Computed values

compound; space group; case; functional; remark; result
palladium silver antimonide Pd₃Ag₂Sb; #65; -; OFR2; -; density of states within about 0.2 eV of the Fermi level 0.436 states/eV per atom
yttrium nickel zinc germanide Y₂Ni₃ZnGe₄; #115; under 4 GPa pressure; DFT-PBEsol; -; density of states within about 0.2 eV of the Fermi level 0.349 states/eV per atom
intermetallic Ba₂SnBi₂; #71; -; DFT-PBEsol; -; density of states within about 0.2 eV of the Fermi level 0.514 states/eV per atom
intermetallic YPd₂Sn₂; #139; -; DFT-PBEsol; -; density of states within about 0.2 eV of the Fermi level 0.523 states/eV per atom
intermetallic CoFePdNi; #10; -; PBEsol+SOC; -; "density of states within about 0.2 eV of the Fermi level 0.854 states/eV per atom; largest spin moment on one atom 2.785 μB; largest orbital moment on one atom, in size 0.077 μB"
intermetallic Zr₂Mo₃Ni; #166; -; rVV10; -; density of states within about 0.2 eV of the Fermi level 1.154 states/eV per atom
Ba2Pd6GeAs; R-3m; -; HSE12s+SOC; -; density of states within about 0.2 eV of the Fermi level 0.369 states/eV per atom
molybdenum sesquisulfide (Mo₂S₃); #11; -; optB86b-vdW; doubtful: the average over energy may be far from the value at the Fermi level itself, and can even change the other way; density of states within about 0.2 eV of the Fermi level 0.446 states/eV per atom
intermetallic Sr₅CaCd₄; #123; -2% (001) biaxial strain; DFT-PBEsol; -; "density of states within about 0.2 eV of the Fermi level 0.793 states/eV per atom; energy relative to the unstrained cell 4.467 meV/atom; mean in-plane stress, positive in tension -0.928 GPa"
Ti8In; I4/mmm; -; DFT-PBEsol; -; density of states within about 0.2 eV of the Fermi level 1.220 states/eV per atom
intermetallic Mg₄AgAl₃; #123; -; LDA (VWN); -; density of states within about 0.2 eV of the Fermi level 0.370 states/eV per atom
SrPd5Ga2; Immm; +2.4% biaxial strain in the (100) plane, other dimensions held; DFT-PBEsol; -; "density of states within about 0.2 eV of the Fermi level 0.313 states/eV per atom; energy relative to the unstrained cell 16.61 meV/atom; mean in-plane stress, positive in tension 5.912 GPa"
WSbBi; #139; +1.6% strain along the [001] axis, no transverse cell relaxation; SG4; -; density of states within about 0.2 eV of the Fermi level 0.450 states/eV per atom
tantalum vanadium nitride TaV₂N₃; #155; -; optB88-vdW; -; density of states within about 0.2 eV of the Fermi level 0.119 states/eV per atom
TaSSe; -; nanosheet; optB88-vdW; -; "density of states within about 0.2 eV of the Fermi level 0.853 states/eV per atom; mean in-plane Young's modulus of the sheet 99.57 N/m"
CaCrRh2; P4/mmm; -; WC; -; "density of states within about 0.2 eV of the Fermi level 0.822 states/eV per atom; mean Fermi velocity 3.045 10⁵ m/s; spin polarisation near the Fermi level 38.19 %; largest spin moment on one atom 2.023 μB"
Pb₄Se₅S; #12; -; DFT (r2SCAN); doubtful: it relaxed to a cell whose proportions differ from the given one's by over 8%; density of states within about 0.2 eV of the Fermi level 0.193 states/eV per atom
HfZrTa2N4; R3m; -; hybrid DFT (HSE06); -; density of states within about 0.2 eV of the Fermi level 0.312 states/eV per atom
vanadium molybdenum nitride VMoN₂; #51; -; DFT (r2SCAN); -; density of states within about 0.2 eV of the Fermi level 0.484 states/eV per atom
gold copper silicide Au₃Cu₄Si; #123; under 3 GPa pressure; TM; -; density of states within about 0.2 eV of the Fermi level 0.301 states/eV per atom
intermetallic TiAl₂; #65; [001]–[010] shear strain: +4.5%; DFT (r2SCAN); -; "density of states within about 0.2 eV of the Fermi level 0.410 states/eV per atom; energy relative to the unstrained cell 10.81 meV/atom; shear stress 4.922 GPa"
In₂Cu₂NiAuTa₂; #115; -; r2SCAN+rVV10; -; density of states within about 0.2 eV of the Fermi level 0.482 states/eV per atom
Ta2IrO6; P-3m1; on the lattice of Ru2IrO6; DFT (r2SCAN); -; "density of states within about 0.2 eV of the Fermi level 0.534 states/eV per atom; elastic constant C11 401.6 GPa; elastic constant C12 442.6 GPa; elastic constant C13 389.1 GPa; elastic constant C33 519.9 GPa; elastic constant C44 -332.1 GPa"
yttrium monoselenide (YSe); #225; in the YPo lattice; DFT-PBEsol; -; "density of states within about 0.2 eV of the Fermi level 0.755 states/eV per atom; mean Fermi velocity 6.142 10⁵ m/s"